Computed values

| Crystal | Symmetry | System | Method | Highest spin moment of any atom [μ_B] |
|---|---|---|---|---|
| Ni3SeO6 | R3 | on the lattice of Ni3TeO6 | GGA-PBEsol | 1.397 |
| Pd₃MnBaB | Pnma | - | GGA-PBE | 3.820 |